DFT results

C2H4N3O4PZn in Pca21 / r2SCAN+rVV10 shifted to the HSE06 gap / onset of direct absorption at 1 per μm 6.88 eV / calculated onset above band gap 0.05 eV / onset of direct absorption at 10 per μm 6.94 eV / direct absorption at 589 nm 0.00 per μm / efficiency of an ideal solar cell 0.5 μm thick by direct absorption 0.0 %
RbGaMo2O8 in P-3m1 / r2SCAN shifted to the HSE06 gap / onset of direct absorption at 1 per μm 5.76 eV / calculated onset above band gap 0.22 eV / onset of direct absorption at 10 per μm 5.83 eV / direct absorption at 589 nm 0.00 per μm / efficiency of an ideal solar cell 0.5 μm thick by direct absorption 0.0 %
Mo2O4(P2O7) in Pnma / r2SCAN shifted to the HSE06 gap / onset of direct absorption at 1 per μm 4.43 eV / calculated onset above band gap 0.21 eV / onset of direct absorption at 10 per μm 4.69 eV / direct absorption at 589 nm 0.00 per μm / efficiency of an ideal solar cell 0.5 μm thick by direct absorption 0.0 %
Sr2PtHfO6 in C2/m / r2SCAN shifted to the HSE06 gap / onset of direct absorption at 1 per μm 3.85 eV / calculated onset above band gap 0.37 eV / onset of direct absorption at 10 per μm 4.50 eV / direct absorption at 589 nm 0.00 per μm / efficiency of an ideal solar cell 0.5 μm thick by direct absorption 0.3 %
ordered Cs0.5Li0.5FeCl3 in P1 / r2SCAN+U+rVV10 shifted to the HSE06 gap / onset of direct absorption at 1 per μm 3.90 eV / calculated onset above band gap 0.20 eV / onset of direct absorption at 10 per μm 5.37 eV / direct absorption at 589 nm 0.00 per μm / efficiency of an ideal solar cell 0.5 μm thick by direct absorption 0.2 %
C7H14CuN4S2 in P21 / r2SCAN+rVV10 shifted to the HSE06 gap / onset of direct absorption at 1 per μm 3.14 eV / calculated onset above band gap 0.01 eV / onset of direct absorption at 10 per μm 3.21 eV / direct absorption at 589 nm 0.00 per μm / efficiency of an ideal solar cell 0.5 μm thick by direct absorption 2.8 %
KSmP4O12 in C2/c / r2SCAN shifted to the HSE06 gap (remark: 4f levels left out) / onset of direct absorption at 1 per μm 8.03 eV / calculated onset above band gap 0.58 eV / onset of direct absorption at 10 per μm 8.79 eV / direct absorption at 589 nm 0.00 per μm / efficiency of an ideal solar cell 0.5 μm thick by direct absorption 0.0 %
Na2YWO4(PO4) in Ibca / r2SCAN shifted to the HSE06 gap / onset of direct absorption at 1 per μm 6.51 eV / calculated onset above band gap 0.05 eV / onset of direct absorption at 10 per μm 6.75 eV / direct absorption at 589 nm 0.00 per μm / efficiency of an ideal solar cell 0.5 μm thick by direct absorption 0.0 %
Ca2CrNbO6 in P21/c / r2SCAN+U shifted to the HSE06 gap / onset of direct absorption at 1 per μm 4.20 eV / calculated onset above band gap 0.52 eV / onset of direct absorption at 10 per μm 4.57 eV / direct absorption at 589 nm 0.00 per μm / efficiency of an ideal solar cell 0.5 μm thick by direct absorption 0.0 %
PdSO4 in Cc / r2SCAN+rVV10 shifted to the HSE06 gap / onset of direct absorption at 1 per μm 3.16 eV / calculated onset above band gap 0.12 eV / onset of direct absorption at 10 per μm 3.68 eV / direct absorption at 589 nm 0.00 per μm / efficiency of an ideal solar cell 0.5 μm thick by direct absorption 2.8 %
Yb4Ge3O9F6 in Cmcm / r2SCAN shifted to the HSE06 gap / onset of direct absorption at 1 per μm 4.62 eV / calculated onset above band gap 0.03 eV / onset of direct absorption at 10 per μm 9.37 eV / direct absorption at 589 nm 0.00 per μm / efficiency of an ideal solar cell 0.5 μm thick by direct absorption 0.0 %
Ba4TiSn3Si12O36 in P312 / r2SCAN shifted to the HSE06 gap / onset of direct absorption at 1 per μm 5.32 eV / calculated onset above band gap 0.02 eV / onset of direct absorption at 10 per μm 5.55 eV / direct absorption at 589 nm 0.00 per μm / efficiency of an ideal solar cell 0.5 μm thick by direct absorption 0.0 %